Calculated properties

According to PBEsol+DMFT, Li2Co5Fe (I4/mmm) (-2.4% uniaxial strain along [100], other dimensions held) has a maximum long-time d-shell magnetic moment in the paramagnetic phase of 1.935 Bohr magnetons and a largest unscreened (instantaneous) d-shell local moment of 2.408 Bohr magnetons.
At the OFR2 level, RuFe7 (Fm-3m) (remark: doubtful: it includes the strain energy of another functional's geometry) shows an enthalpy of formation of 0.25 eV per atom.
At the r²SCAN level, Zn2MgCa3N2P2 (Pm) shows a mass per unit volume of 3.429 g/cc, a mean distance to the closest neighbouring atom of 2.172 angstrom, a lattice constant a of 6.529 angstrom, a b of 3.695 angstrom, a lattice parameter c of 7.665 angstrom and a lattice angle β of the conventional cell of 107.0 degrees.
At the HSE06 level, ordered Sn1.5Si1.5N4 (C2) (+1.5% uniaxial strain along [001], other dimensions held) shows an electron effective mass m* of 0.28 m0.
At the v2-sregTM level, AlGaZn2La (Imm2) (+1% biaxial strain in the (001) plane) shows a density of electronic states g(E) within roughly 0.2 eV on either side of the Fermi level of 0.297 states/eV per atom.
According to GGA-PBEsol, GaNb6Ti (Amm2) has an average volume per atom of 17.0 Å³ per atom.
At the HSE06 level, Mg2Al3GaTe8 (C2) shows a calculated direct gap E_g,dir of 2.669 eV.
According to LDA, PbPd (Pnma) has an average volume per atom of 20.2 Å³ per atom.